Computed values

| Compound | Space group | Case | Theory | Remark | Highest Γ-point phonon frequency [cm-1] |
|---|---|---|---|---|---|
| SrNiAuZn2 | Cmcm | - | r2SCAN | without LO-TO splitting | 220 |
| Ge2As2S2Te3 | R3m | - | r²SCAN+rVV10 | without LO-TO splitting | 264 |
| Hf3PtAl3Si2 | P-62m | - | MACE-MPA-0 (machine-learned potential) | without LO-TO splitting | 354 |
| NaLa2RuO6 | C2/m | - | PBEsol | not the ground state; without LO-TO splitting | 687 |
| SnGe2N4 | Imma | - | PET-OMat-S (machine-learned potential) | without LO-TO splitting | 734 |
| CsScO2 | R-3m | - | PBEsol | without LO-TO splitting | 495 |
| Mo2Mn3Si | R-3m | constrained to the Nb2Mn3Si lattice | PBEsol | without LO-TO splitting | 494 |
| Y2ScAg | P4mm | - | HSE06 | without LO-TO splitting | 166 |
| Al2PSb | Pmc21 | +1% biaxial strain in the (001) plane | PBEsol | without LO-TO splitting | 414 |
| Ca2MgPd2 | Immm | - | SevenNet-0 (machine-learned potential) | without LO-TO splitting | 263 |
| Ag2CdSnSe2Te2 | Fmm2 | - | PBEsol | without LO-TO splitting | 201 |
| NiSn | P21/m | on the lattice of CuSn | r2SCAN | without LO-TO splitting | 197 |